Crystal & Space group & Case & Functional & Remark & Result \\
\hline
Rb2ThPbS4 & P2/m & neutral antisite Pb on the Th sublattice (Pb(Th)), 32-atom host supercell & HSE06 hybrid DFT & doubtful: the k-mesh, or the interpolation on it, may be too coarse & calculated widest gap in the density of states around EF 2.602 eV; calculated HOMO-LUMO gap 0.000 eV \\
CrPd2Au6(001) surface & C2/m & film thickness 12.1 Å & DFT (PBEsol) & not the ground state & calculated VBM–CBM gap 0.0 eV \\
Zr6Zn5In(001) surface & Immm & film thickness 19.6 Å & DFT (PBEsol) & - & WF 3.9 eV \\
BaGaAl & P4/nmm & (100) surface, 8.9 Å film & DFT (PBEsol) & - & surface energy σ 0.8 J m-2 \\
Fe3Co2Pd & P4/mmm & - & EAM (force field) & doubtful: it relaxed to a cell whose proportions differ from the given one's by over 8% & elastic stiffness coefficient c44 113.5 GPa; polycrystalline Poisson's ratio ν (Hill average) 0.350; longitudinal sound velocity vl (polycrystalline) 5.362 km/s; polycrystalline transverse sound velocity 2.578 km/s; Debye temperature (elastic) 377.8 K \\
Mg2VI6 & C2/m & - & DFT-LDA & - & magnetic moment 0.3 μB/atom \\
LaYMg2Cd4 & P4/mmm & - & r2SCAN meta-GGA & - & bulk modulus 56 GPa \\
Ta3Mn & Pm-3n & substitutional Nb impurity at the Ta site (Nb(Ta)), 1 of 24 replaced & PET-OMAD-S (machine-learned potential) & - & energy of substitution 0.1 eV \\
NaSr2Ta3O9 & P-3m1 & neutral antisite Na on the Ta sublattice (Na(Ta)) (site 1 of 2), pure-element reservoirs, 45-atom supercell & MS0 & doubtful: it includes the strain energy of another functional's geometry & formation energy E_f -0.5 eV \\
gamma-trititanium pentoxide & C2/c & substitutional S impurity at the O site (S(O)) (site 1 of 3), 1 of 20 replaced & DFT-LDA & doubtful: it includes the strain energy of another functional's geometry & energy of substitution 4.4 eV \\
Ge8S3Se3Te2 & Cm & 2D sheet, 2L & rVV10 & doubtful & CBM depth below vacuum 3.7 eV \\
Y5SiSe4 & I4/m & neutral Se self-interstitial (Se(i)), 30-atom host supercell & MS-B86bl & - & near-Fermi-level density of states (DOS, window half-width ≈ 0.4 eV) 0.347 states/eV per atom \\
JBW zeolite silica & - & neutral Si-site vacancy (V(Si)) (site 1 of 2), 36-atom host supercell & v2-sregTM & - & net spin magnetisation per cell 3.998 Bohr magnetons; largest on-site spin moment 0.769 Bohr magnetons \\
Ti2Al3 & - & (100) film, about 8 Å thick ({110} on the underlying cubic axes), with Ge for the outermost Al & r2SCAN meta-GGA & - & WF 3.8 eV \\
Ti3Ir2In3(10-10) surface & P-62m & film thickness 12.6 Å & DFT (PBEsol) & - & near-Fermi-level density of states (DOS, window half-width ≈ 0.2 eV) 0.590 states/eV per atom \\
Hf2TaNi(110) surface & P4/mmm & film thickness 11.0 Å & HSE06 hybrid DFT & doubtful: it includes the strain energy of another functional's geometry & surface energy σ 2.0 J m-2 \\